DFT results

Within r²SCAN+rVV10, the etch step (*Si)2(*SiF)SiF → the surface without it + SiF2(g) (SiF2 leaving, with its neighbour's F; biaxially strained by +2%) on dimerized Si(100)-(2×1) with one terminal Si-F bond per dimer atom (supercell cross-section 1.23 nm²) (remark: for the first to leave a perfect terrace) is found to have a ZPVE correction to the reaction energy with the products desorbed and separated of -0.13 eV.